crystal	space group	case	functional	remark	result
K2CsCl3	P-3m1	-	DFT (LDA)	-	average high-frequency dielectric constant 2.451; polarization-averaged long-wavelength refractive index 1.566; signed birefringence (n_ε − n_ω) 0.007
NbTaTi	I4mm	-	r2SCAN-L	-	volume per atom 17.8 A^3/atom
SrInSn	P63mc	-	r2SCAN+rVV10+SOC	-	D(E) averaged from about 0.2 eV below to about 0.2 eV above E_F 0.472 states/eV per atom
Nb6Ti2Zr	Fmmm	-	PET-OMat-S (machine-learned potential)	-	Voigt–Reuss–Hill shear modulus 12.23 GPa; E_Hill 35.54 GPa; maximum phonon frequency at Γ (simulation cell) 195.3 1/cm; mixing energy relative to TiNb2 and ZrNb2 in the I4/mmm structure 9.754 meV atom⁻¹; Voigt-Reuss-Hill Poisson ratio ν_VRH 0.453; aggregate compressional wave velocity V_P 4.378 km/s
PNO	Cc	-1.5% biaxial strain in the (001) plane	DFT-PBEsol	without LO-TO splitting	ω_max(Γ) 1273 1/cm
Zn2CaP	Cm	on the lattice of CaAu2P	DFT-r2SCAN	-	D(E) averaged from about 0.2 eV below to about 0.2 eV above E_F 0.362 states/eV per atom; mean Fermi velocity ⟨v_F⟩ 5.509 10⁵ m/s; intraband plasma frequency ω_p (isotropic average) 3.896 eV; product of resistivity and electron mean free path, averaged over directions 19.95 10⁻¹⁶ Ω m²
BAl3P3As	P3m1	-	DFT-PBEsol	-	stiffness matrix element C13 47.63 GPa; stiffness matrix element C33 220.4 GPa; stiffness matrix element C44 36.77 GPa; Voigt-Reuss-Hill Poisson ratio ν_VRH 0.280; theoretical Vickers hardness (H_v, empirical model) 6.999 GPa; aggregate compressional wave velocity V_P 7.267 km/s
D022 TaPd3	I4/mmm	+2.4% uniaxial strain along [100]	PET-MAD-S 1.6 (machine-learned potential)	-	E(ε) − E(0) 3.688 meV atom⁻¹; uniaxial stress σ (positive in tension) 3.188 GPa
NbRh2	Cmmm	-	DFT-PBEsol	-	Debye temperature from elastic wave velocities 440.8 K
AuWZr2	Fm-3m	-	EAM (force field)	without LO-TO splitting	ω_max(Γ) 167 1/cm
GaHg2CuSeS3	P1	-	DFT-PBEsol	doubtful: the gap is so narrow that the bands may be crossed or inverted	theoretical bandgap 0.03 eV
RhMo2Ta3	P4/mmm	-	DFT-r2SCAN	-	a-axis length 3.216 Å; cell parameter along the c axis 9.530 Å; volumetric mass density 14.11 g/cm^3; mean nearest-neighbor separation 2.753 Å
Sn4Ge3PbSi2	R3m	-	PET-OMAD-S (machine-learned potential)	-	bulk modulus K 50 GPa
B1 NbC	-	+2.25% uniaxial strain along [111]	DFT (LDA)	-	D(E) averaged from about 0.2 eV below to about 0.2 eV above E_F 0.370 states/eV per atom; mean Fermi velocity ⟨v_F⟩ 7.920 10⁵ m/s; E(ε) − E(0) 7.553 meV atom⁻¹; uniaxial stress σ (positive in tension) 9.949 GPa
Lu4NO3	Pm-3m	-	DFT-HSE06	-	Voigt-Reuss-Hill Poisson ratio ν_VRH 0.239; aggregate compressional wave velocity V_P 5.011 km/s; polycrystalline shear wave velocity 2.936 km/s; Debye temperature from elastic wave velocities 412.7 K
GeSi4C5	Imm2	-	DFT-PBEsol	-	polycrystalline shear wave velocity 6.836 km/s; Debye temperature from elastic wave velocities 1019 K